{"formula": "Ag2HgGeTeSe3", "sg": "Cm, monoclinic", "xc": "r2SCAN+rVV10", "formation energy [eV/atom]": -0.18}
{"formula": "NbMo15", "sg": "Pm-3m, cubic", "case": "no spin", "xc": "r²SCAN", "formation energy [eV/atom]": -0.03}
{"formula": "Ba2ZnSe3", "sg": "Pnma", "xc": "r²SCAN", "formation energy [eV/atom]": -1.88}
{"formula": "Ti8ON3", "sg": "R-3m", "case": "no spin", "xc": "r²SCAN", "formation energy [eV/atom]": -1.49}
{"formula": "Hf3Pd4Ge2As2", "sg": "Immm", "xc": "r²SCAN", "formation energy [eV/atom]": -0.71}
{"formula": "SmCd2Pb", "sg": "P4/mmm, tetragonal", "xc": "r2SCAN+rVV10", "formation energy [eV/atom]": -0.45}
{"formula": "Sc2Ni2In", "sg": "Cmmm, orthorhombic", "xc": "r²SCAN", "formation energy [eV/atom]": -0.54}
{"formula": "monoclinic MoO2", "sg": "P2_1/c, monoclinic", "case": "no spin", "xc": "r2SCAN0", "formation energy [eV/atom]": -2.02, "measured": "MoO2 (P21/c): formation enthalpy -588.7 kJ/mol, or -2.034 eV/atom (298 K)"}